r2SCAN+rVV10 run on Ge2TeSe (R-3m, no. 166) finished: calculated direct band gap = 0.24 eV